Task: estimate the HSE result for a pair made of F incorporated on the C sublattice and vanadium incorporated on the Si sublattice in 4H-silicon carbide (P6₃mc) (4H polytype, charge +3, spin 1/2, on the quasi-cubic site of C and the quasi-cubic site of Si, about C1 symmetry, nucleus: F with 1 Si at 1.82 Å, part of the defect, 2.82 Å from the atom with the most spin) (remark: rough, as it's sensitive to the k-mesh; in a test radical the isotropic part was over 25% off the all-electron value).
Answer: isotropic ¹⁹F hyperfine coupling constant 2.00 MHz and ¹⁹F axial hyperfine parameter (A∥ − a_iso)/2 2.31 MHz